Simulation summary

hexagonal La2O3 (space group P-3m1), Hf on La's site next to N on O's site, charge -2, on the O site with 4 La at 2.37 to 2.45 Å, atom: O with 1 Hf at 2.23 Å, 4 La at 2.75 to 2.80 Å and 2 O at 2.81 Å, 2.2 Å from the defect / r²SCAN / Bader charge of O (ground state) -1.44 e / change in the Bader charge of O (from the perfect crystal) 0.00 e
ordered Hf0.5Zr0.5O2 (space group Pc, No. 7), defect pair of a substitutional Y impurity at the Hf site and a substitutional Y impurity at the Zr site, polar orthorhombic phase, Hf and Zr in alternate (001) planes, charge 0, atom: O with 1 Hf at 2.01 Å, 1 Zr at 2.19 Å and 2 Y at 2.19 to 2.29 Å, 2.2 Å from the defect / r²SCAN / Bader charge of O (ground state) -1.34 e / change in the Bader charge of O (from the perfect crystal) 0.00 e
hydroxylated α-Al2O3(0001), with 15.3 bridging OH per nm², O atom (in a molecule with no bond to the surface; bonded to H and C; donating an H bond to O) of intact adsorbed tBuCOOH, coverage 0.73 per nm² / r2SCAN on r2SCAN+rVV10 geometries / Bader charge of O (ground state) -1.28 e / Bader charge of O (with the core hole, counting its charge) -0.74 e / adsorbate's gain of Bader electrons with the core hole (which overstates the charge transfer) 0.12
clean m-ZrO2(-111), surface O atom (bonded to 2 Zr, and to Si of the adsorbate; level with the adsorbate-free surface's top heavy atom) beside intact adsorbed Si2H6, coverage 0.75 × 10¹⁴ cm⁻² / r2SCAN on r2SCAN+rVV10 geometries (remark: at best metastable, as a reacted form is lower) / Bader charge of O (ground state) -1.46 e / Bader charge of O (with the core hole, counting its charge) -0.89 e
hydroxylated α-cristobalite SiO2(101) (single silanols, 4.9 OH/nm²), surface O atom (bonded to Si; 2.8 Å below the adsorbate-free surface's top heavy atom) beside adsorbed atomic F, coverage 0.61 × 10¹⁴ cm⁻² / r2SCAN on r2SCAN+rVV10 geometries (remark: at best metastable, as a reacted form is lower; a bond of the surface opens) / Bader charge of O (ground state) -0.93 e / local spin moment of O (ground state) 0.67 μB
rutile titanium dioxide (space group P4_2/mnm, No. 136), defect pair of a substitutional Mg impurity at the Ti site and a H interstitial, charge state -1 / r²SCAN / Bader charge of O (mean over 2 atoms 2.8 Å from the defect's centre) -1.17 e / Bader charge of Ti (mean over 2 atoms 2.9 Å from the defect's centre) 2.31 e / Bader charge of O (one atom 3.0 Å from the defect's centre) -1.20 e / Bader charge of O (one atom 3.1 Å from the defect's centre) -1.18 e / Bader charge of O (one atom 3.5 Å from the defect's centre) -1.18 e / Bader charge of Ti (one atom 3.8 Å from the defect's centre) 2.33 e
β-gallium oxide, defect pair of a substitutional Hf impurity at the Ga site and interstitial O, charge +1, on the Ga site with 6 O at 1.94 to 2.07 Å and the O site with 3 Ga at 1.84 to 1.94 Å, atom: O with 1 O at 1.54 Å, 1 Ga at 2.05 Å and 1 Hf at 2.12 Å, part of the defect / r²SCAN / Bader charge of O (ground state) -0.67 e
beryllium oxide (BeO) (space group P6_3mc, No. 186), B4 structure / r²SCAN / Bader charge of O (on the site beside 4 Be) -1.74 e / Bader charge of Be (on the site beside 4 O) 1.74 e
monoclinic hafnium oxide (space group P2_1/c, No. 14), defect pair of a substitutional Al impurity at the Hf site and a substitutional Ti impurity at the Hf site, charge -1, atom: O with 1 Al at 1.85 Å, 1 Ti at 2.01 Å and 1 Hf at 2.04 Å, 1.8 Å from the defect / r²SCAN / Bader charge of O (ground state) -1.33 e / change in the Bader charge of O (from the perfect crystal) -0.04 e
cubic yttrium oxide (space group Ia-3, No. 206), defect pair of a substitutional Al impurity at the Y site and a substitutional Zr impurity at the Y site, charge -1, on the Y site with 6 O at 2.25 to 2.33 Å, atom: O with 1 Al at 1.86 Å, 1 Zr at 2.23 Å and 2 Y at 2.34 to 2.45 Å, 1.9 Å from the defect / r²SCAN / Bader charge of O (ground state) -1.55 e / change in the Bader charge of O (from the perfect crystal) -0.08 e
H-terminated Ge(111) (one H per top-layer Ge atom), O atom (in ClMoO2; bonded to Mo; one of 2 alike) of the adsorbed product of the step Ge-H* + MoO2Cl2 → Ge-MoO2Cl* + HCl, coverage 0.80 × 10¹⁴ cm⁻² / r2SCAN on r2SCAN+rVV10 geometries (remark: the product may have lower forms) / Bader charge of O (ground state) -0.80 e
magnesium oxide (MgO) (space group Fm-3m, No. 225), defect pair of a substitutional B impurity at the Mg site and a substitutional Ti impurity at the Mg site, charge state +3 / r²SCAN / Bader charge of O (mean over 2 atoms 3.6 Å from the defect's centre) -1.56 e / Bader charge of Mg (one atom 4.2 Å from the defect's centre) 1.66 e / Bader charge of O (one atom 4.4 Å from the defect's centre) -1.66 e
non-passivated (11-20) surface of 4H-SiC, O atom (in C2H3O2; bonded to C, and to Si of the surface; one of 2 alike) of reacted acetic acid (split into C2H3O2 (on C and Si) and H (on C)), coverage 0.93 × 10¹⁴ cm⁻² / r2SCAN on r2SCAN+rVV10 geometries (remark: other products may be lower) / Bader charge of O (ground state) -1.37 e / Bader charge of O (with the core hole, counting its charge) -0.80 e / adsorbate's gain of Bader electrons with the core hole (which overstates the charge transfer) 0.36 / range of the initial-state O 1s shifts over the like atoms (highest less lowest) 0.06 eV